RPBE predicts that TiAu₂MgGe₂(112̄0) [R3m, rhombohedral] (8.6 Å film) (remark: doubtful: it includes the strain energy of another functional's geometry) has a surface energy of 0.95 J/m2.

LDA gives the point defect N_O in zinc monoxide (5.56% N) (remark: doubtful) a net spin moment of the cell of 0.963 μB.

GGA-PBE gives the (11-20) surface of Sr2N [R-3m] (3.8 Å film) (remark: doubtful) a density of states within about 0.2 eV of the Fermi level of 0.335 states/eV per atom.

PET-MAD-S 1.6 (machine-learned potential) predicts that Al₆P₄SbAs(010) [Cm, monoclinic] (6.0 Å film) has a surface energy of 1.00 J/m2.

GGA-PBE gives the (110) surface of AuIn2 [Fm-3m] (11.5 Å film) (remark: doubtful) a density of states within about 0.2 eV of the Fermi level of 0.377 states/eV per atom.

r²SCAN gives NiPdGeSi(100) [Pmn2₁, orthorhombic] (6.7 Å film) a work function of 4.60 eV.

PBE+D3(BJ) gives ordered W₀.₇₅Mo₀.₂₅SeTe₀.₇₅S₀.₂₅ [Pm, monoclinic] a mean distance from W to its 6 nearest neighbours of 2.604 Å.

r²SCAN gives GST-124 [R3̄m, rhombohedral] a density of states within about 0.4 eV of the Fermi level of 0.420 states/eV per atom.

GGA-PBE gives Ru₂Ti [I4₁/amd, tetragonal] (remark: doubtful: it includes the strain energy of another functional's geometry) an energy of formation of -0.25 eV/atom.

r²SCAN gives PtCoSi₂(100) [Pmn2₁, orthorhombic] (5.1 Å film) a work function of 4.85 eV.

HSE gives a 2D sheet of P-copper tungsten sulfide (2 layers) a calculated smallest direct gap of 2.580 eV.

PET-OMat-S (machine-learned potential) gives ordered Hf₀.₅Ti₀.₅Ge₀.₅Si₁.₅ [C2, monoclinic] a volume of 15.7 Å³/atom.

GGA-PBE gives the point defect Sn_Zr in WZrN₂ [P6̄m2, hexagonal] (25% Sn) a density of states within about 0.4 eV of the Fermi level of 0.397 states/eV per atom.

GGA-PBEsol gives a neutral P vacancy in Al2NP [R3m] (28-atom cell) a mean outward shift of the defect site's first shell of neighbours of -0.230 Å and a largest shift of a host atom of 0.362 Å.

GGA-PBEsol predicts that Fe₂CsSiAs(100) [I4mm, tetragonal] (3.7 Å film) has a net moment of 0.78 μB/atom.

PBE+D3(BJ) gives a sheet of Fe3SSe2 [P3m1] (1 layer) a largest spin moment on one atom of 2.525 μB.

RPBE predicts that a film, in (100) orientation, of titanium(IV) oxide (about 9 Å thick, with Te for the outermost O) has a work function of 4.42 eV.

GGA-PBE gives Ni2PSbS2 [P21] a mean distance from Sb to its 4 nearest neighbours of 2.515 Å.

rev-vdW-DF2 predicts that MoSiC₂ [P3m1, trigonal] has a density of states within about 0.4 eV of the Fermi level of 0.403 states/eV per atom.

GGA-PBEsol gives the (11-20) surface of Zn3S2Se [P3m1] (5.8 Å film) a mean distance to the nearest neighbour of 2.291 Å, a distance between the film's outermost nuclei of 4.354 Å and a shortest distance between two atoms of 2.248 Å.

GGA-PBE gives the (11-20) surface of Si3CGe2 [P3m1] (3.6 Å film) an ionization energy of 4.88 eV.

RPBE predicts that a 2D sheet of FePTe₃ [C2/m, monoclinic] (1 layer) (remark: doubtful) has a density of states within about 0.2 eV of the Fermi level of 0.724 states/eV per atom.

GGA-PBE gives alpha-zirconium(101̄0) (11.0 Å film) a density of states within about 0.2 eV of the Fermi level of 1.356 states/eV per atom.

GGA-PBE gives Sn₂SiC [R3m, rhombohedral] a density of states within about 0.2 eV of the Fermi level of 0.208 states/eV per atom and a mean Fermi velocity of 3.839 10⁵ m/s.